We ran r2SCAN+SOC on the (11-20) facet of TiTa<sub>2</sub>Ru<sub>4</sub>Al in R-3m, #166 (10.9 Å slab) (remark: doubtful: it includes the strain energy of another functional's geometry) and found that its specific surface energy is 2.61 J/m².
We ran DFT (PBEsol) on the (10-10) facet of SrNiO<sub>3</sub> (strontium nickelate) in P6<sub>3</sub>mc, #186 (13.9 Å slab) and found that its specific surface energy is 0.64 J/m².
When the (001) facet of SrCaInN in Cmcm, #63 (4.9 Å slab) is calculated with DFT-LDA (remark: doubtful: it includes the strain energy of another functional's geometry), the specific surface energy is 0.80 J/m².
When the (001) surface of Ba3GeO in Pnma (11.2 Å film) is calculated with HISS (remark: doubtful: it includes the strain energy of another functional's geometry), the specific surface energy is 0.45 J/m².
We ran optPBE-vdW on the (001) facet of BaSn<sub>2</sub>O<sub>3</sub> in Imma, #74 (5.1 Å slab) and found that its specific surface energy is 0.36 J/m².
When the (111) facet of Pd<sub>2</sub>P in Fm-3m, #225 (9.8 Å slab) is calculated with AM05 (remark: doubtful: it includes the strain energy of another functional's geometry), the specific surface energy is 0.90 J/m².
We ran rev-vdW-DF2 on the (100) facet of InBiS<sub>2</sub> in P2<sub>1</sub>/m, #11 (12.5 Å slab) (remark: doubtful: it includes the strain energy of another functional's geometry) and found that its specific surface energy is 0.36 J/m².
When the (100) facet of ordered Hg<sub>0.5</sub>Zn<sub>0.5</sub>Se in Pna2<sub>1</sub>, #33 (10.7 Å slab) is calculated with HSE06 hybrid DFT, the specific surface energy is 0.21 J/m².